Formula  Case  Method  Remark  Calculated average position of the spin-majority impurity-derived gap band with respect to the valence band top [eV]  Calculated in-gap impurity band minimum above the VBM (majority spin) [eV]  Calculated upper edge of the majority-spin impurity band in the gap, measured from the valence band maximum [eV]  Occupied fraction of the impurity-derived majority-spin gap states [%]  in-gap IB weight on Mo (majority spin, ↑) [%]  Fraction of the majority-spin in-gap impurity band localized on the nearest neighbors of Mo [%]
Zn2SnO4 (P4122) doped to 1.5×10²¹ cm⁻³ with Mo on the Sn sublattice (12.5% of sites)  non-SOC calculation, ordered array of neutral impurities, host at its undoped r2SCAN lattice constants  HSE06 on r2SCAN geometries  not checked against measurements  1.79  1.70  1.88  100  71  18